Calculated properties

Crystal, Space group, System, Functional, Result
carborundum, "P-6m2, no. 187", -, PBE+D3, density of states within about 0.2 eV of the Fermi level 0.284 states/eV per atom; mean Fermi velocity 10.79 10⁵ m/s
In2GaAlO6, "Cm, no. 8", biaxially strained by -3% in the (001) plane, HSE06@PBE, calculated smallest direct gap 3.530 eV